Q: What does rev-vdW-DF2 give for the reaction Ru(PhEt)(chd)* → Ru(cyclo[CH2CHCHCHCHCH])(PhEt)* + H* on Ru(0001) precovered with 5.0 O per nm² (1.59 nm² cell, PhEt: ethylbenzene, chd: 1,3-cyclohexadiene)?
A: The C-H distance in the transition state (breaking bond) is 1.63 Å, the magnitude of the transition state's imaginary frequency (rigid slab) is 829 cm-1, the net Bader charge on the adsorbate in the transition state is 0.07 e and the zero-point correction to the forward barrier is -0.14 eV.